{"compound": "pristine MgO (100) facet", "system": "surface Mg atom (bonded to 5 O, and to C of the adsorbate; level with the adsorbate-free surface's top heavy atom) beside intact adsorbed hexafluoroacetylacetone (enol), θ = 0.71 nm⁻²", "method": "r2SCAN ΔSCF on r2SCAN+rVV10 geometries", "remark": "its lab check passed, but had no case like this; its calibration, in a metal, may not carry over; at best metastable, as a reacted form is lower; a bond of the surface opens", "Mg 2p3/2 core ionization energy (relative to the vacuum level of the surface with no adsorbate, calibrated using one experimental peak) [eV]": 53.68}